formula; space group; case; experimental value; method; remark; result
ScInN2; No. 65; superlattice, 1/1 stacking; -; B1WC; -; "strong-absorption edge at α = 10 × 10⁴ cm⁻¹ 3.877 eV; reflectivity R(λ = 589 nm) 17.61 %; optical constant n at 589 nm 2.446; optical extinction coefficient at a wavelength of 589 nm 0.000; optical constant n at 193 nm 2.878; optical extinction coefficient at a wavelength of 193 nm 2.043"
SiGe; P21; 2 + 2 superlattice; -; r2SCAN; -; "strong-absorption edge at α = 10 × 10⁴ cm⁻¹ 1.578 eV; reflectivity R(λ = 589 nm) 56.54 %; optical constant n at 589 nm 6.414; optical extinction coefficient at a wavelength of 589 nm 2.016; optical constant n at 193 nm 0.946; optical extinction coefficient at a wavelength of 193 nm 2.732"
B2AsP; No. 115; superlattice, 1/1 stacking; -; MGGAC; -; "strong-absorption edge at α = 10 × 10⁴ cm⁻¹ 4.176 eV; reflectivity R(λ = 589 nm) 24.66 %; optical constant n at 589 nm 2.973; optical extinction coefficient at a wavelength of 589 nm 0.007; optical constant n at 193 nm 4.986; optical extinction coefficient at a wavelength of 193 nm 3.023"
SnGeSe4; No. 17; superlattice, 4/4 stacking; -; GW (G0W0 from r2SCAN); -; "strong-absorption edge at α = 10 × 10⁴ cm⁻¹ 3.033 eV; reflectivity R(λ = 589 nm) 21.75 %; optical constant n at 589 nm 2.748; optical extinction coefficient at a wavelength of 589 nm 0.000; optical constant n at 193 nm 2.003; optical extinction coefficient at a wavelength of 193 nm 1.917"
LiScS2; No. 156; -; -; HSE06; -; "strong-absorption edge at α = 10 × 10⁴ cm⁻¹ 3.607 eV; reflectivity R(λ = 589 nm) 19.73 %; optical constant n at 589 nm 2.598; optical extinction coefficient at a wavelength of 589 nm 0.000; optical constant n at 193 nm 2.289; optical extinction coefficient at a wavelength of 193 nm 1.818"
ScAlN2; Pmc21; -; -; r2SCANh; -; "strong-absorption edge at α = 10 × 10⁴ cm⁻¹ 4.202 eV; reflectivity R(λ = 589 nm) 18.03 %; optical constant n at 589 nm 2.476; optical extinction coefficient at a wavelength of 589 nm 0.000; optical constant n at 193 nm 3.019; optical extinction coefficient at a wavelength of 193 nm 1.152"
Ba2CPNIBr; No. 6; superlattice, 2/2 stacking; -; evGW0@r2SCAN; -; "strong-absorption edge at α = 10 × 10⁴ cm⁻¹ 4.817 eV; reflectivity R(λ = 589 nm) 10.09 %; optical constant n at 589 nm 1.931; optical extinction coefficient at a wavelength of 589 nm 0.000; optical constant n at 193 nm 2.018; optical extinction coefficient at a wavelength of 193 nm 0.581"
LaAuO3; No. 40; -; -; TASK; -; "strong-absorption edge at α = 10 × 10⁴ cm⁻¹ 3.022 eV; reflectivity R(λ = 589 nm) 17.09 %; optical constant n at 589 nm 2.410; optical extinction coefficient at a wavelength of 589 nm 0.000; optical constant n at 193 nm 1.760; optical extinction coefficient at a wavelength of 193 nm 0.627"
ScGaInAlN4; No. 6; superlattice, 1/1 stacking; -; PBEsol; doubtful: the cells may differ in a second way, such as a distortion that only some of them made, so their differences needn't come from the stated change; strong-absorption edge at α = 10 × 10⁴ cm⁻¹ 3.310 eV
La2Se3; No. 11; -; -; GW (G0W0 from r2SCAN); -; "strong-absorption edge at α = 10 × 10⁴ cm⁻¹ 2.958 eV; reflectivity R(λ = 589 nm) 26.50 %; optical constant n at 589 nm 3.120; optical extinction coefficient at a wavelength of 589 nm 0.065; optical constant n at 193 nm 2.186; optical extinction coefficient at a wavelength of 193 nm 2.239"
BaMg2Sb2; No. 139; -; -; HSE06; -; "strong-absorption edge at α = 10 × 10⁴ cm⁻¹ 2.173 eV; reflectivity R(λ = 589 nm) 37.34 %; optical constant n at 589 nm 4.111; optical extinction coefficient at a wavelength of 589 nm 0.345; optical constant n at 193 nm 1.016; optical extinction coefficient at a wavelength of 193 nm 2.075"
GeS2; P42/nmc; -; GeS2 (amorphous): refractive index 2.2 (at 589 nm); r2SCAN; -; "strong-absorption edge at α = 10 × 10⁴ cm⁻¹ 3.751 eV; reflectivity R(λ = 589 nm) 21.42 %; optical constant n at 589 nm 2.721; optical extinction coefficient at a wavelength of 589 nm 0.068; optical constant n at 193 nm 2.265; optical extinction coefficient at a wavelength of 193 nm 1.956"
SrCaTi2O6; No. 123; superlattice, 1/1 stacking; -; PBEsol; -; "strong-absorption edge at α = 10 × 10⁴ cm⁻¹ 2.717 eV; reflectivity R(λ = 589 nm) 21.31 %; optical constant n at 589 nm 2.715; optical extinction coefficient at a wavelength of 589 nm 0.002; optical constant n at 193 nm 2.138"
beta-RbCuC2; -; -; -; r2SCAN; -; "strong-absorption edge at α = 10 × 10⁴ cm⁻¹ 2.245 eV; optical constant n at 193 nm 1.528; optical extinction coefficient at a wavelength of 193 nm 0.350"
MgCu2SnS4; P-42m; -; -; PBEsol; -; "strong-absorption edge at α = 10 × 10⁴ cm⁻¹ 1.279 eV; reflectivity R(λ = 589 nm) 24.06 %; optical constant n at 589 nm 2.724; optical extinction coefficient at a wavelength of 589 nm 0.693; optical constant n at 193 nm 2.506; optical extinction coefficient at a wavelength of 193 nm 1.753"
AlGaTe3; No. 44; superlattice, 1/1 stacking; -; r2SCAN; -; "strong-absorption edge at α = 10 × 10⁴ cm⁻¹ 2.737 eV; reflectivity R(λ = 589 nm) 25.59 %; optical constant n at 589 nm 3.041; optical extinction coefficient at a wavelength of 589 nm 0.132; optical constant n at 193 nm 1.658; optical extinction coefficient at a wavelength of 193 nm 2.202"